With HSE, we obtain for tetragonal In2GaP2Sb (#119) (0.5 GPa) a calculated E_g (direct) of 0.824 eV.
With GGA-PBEsol, we obtain for tetragonal Ir2PdAl3 (#123) an elastic tensor component C33 of 257.3 GPa, an elastic tensor component C44 of 116.9 GPa, a direction-averaged Drude plasma frequency of 5.168 eV, an ω_p (basal plane) of 4.638 eV, a c-axis Drude plasma frequency of 6.089 eV and a direction-averaged resistivity scaling figure of merit (ρ_0λ) of 17.20 10⁻¹⁶ Ω m².
With r²SCAN, we obtain for In4NSb3 (P3m1) (remark: without LO-TO splitting) a highest Γ-point phonon frequency of 501 cm⁻¹.
Calculations on rhombohedral TlVF6 (#166) with rVV10 yield a m_h* (harmonic average over directions) of 1.027 m0, an arithmetic mean of the Voigt and Reuss shear moduli of 9.36 GPa, a VRH Young's modulus of 25.02 GPa, an elastic tensor component C11 of 50.35 GPa and an elastic tensor component C12 of 21.69 GPa.
With r²SCAN, we obtain for LiMgRhH6 (F-43m) (remark: without LO-TO splitting) a highest Γ-point phonon frequency of 2078 cm⁻¹.
Calculations on orthorhombic TiSiTaC3 (#44) with GGA-PBEsol yield a lowest ω_opt(Γ) (< 0 if imaginary) of 111.1 cm⁻¹, an electron-phonon coupling constant λ of 0.666 and an electron mean free path at room temperature of 5.206 nm.
Calculations on LaPdGe2Si (I4mm) (+2% biaxial strain in the (100) plane) with GGA-PBEsol yield a cell volume per atom of 19.4 Å3/atom.
Calculations on half-Heusler TiIrAs (F-43m) (at 2 GPa) with GGA-PBEsol yield a cell volume per atom of 16.7 Å3/atom.
Calculations on tetragonal ordered Hg0.5Zn0.5Te (#115) (+3% (001) biaxial strain) with TASK yield a calculated E_g (direct) of 0.879 eV.
With GGA-PBEsol, we obtain for orthorhombic Ni2AuZn (#65) a B_0 of 186 GPa.
Calculations on trigonal Pt3Cd2 (#164) with MS0 yield a formation energy from the elements of -0.09 eV atom⁻¹.
With GGA-PBEsol, we obtain for tetragonal Cu2NiPt (#123) a cell volume per atom of 12.1 Å3/atom.
With vdW-DF-C09, we obtain for cubic VSi (#198) (remark: without LO-TO splitting) a highest Γ-point phonon frequency of 480 cm⁻¹.
Calculations on WMoO4 (Cmmm) (-2.25% uniaxial strain along [001], other dimensions held) with r²SCAN yield an average nearest-neighbor distance of 1.954 Å, a shortest O–neighbor distance in the first coordination shell of 1.935 Å and a maximum distance from O to its first-shell neighbors of 2.035 Å.
With rSCAN, we obtain for tetragonal Pt5InP (#123) (remark: doubtful: it includes the strain energy of another functional's geometry) a formation energy from the elements of -0.50 eV atom⁻¹.
With r2SCAN+rVV10, we obtain for rhombohedral Zr2SSeTe2 (#160) (remark: doubtful: it includes the strain energy of another functional's geometry) a formation energy from the elements of -1.24 eV atom⁻¹.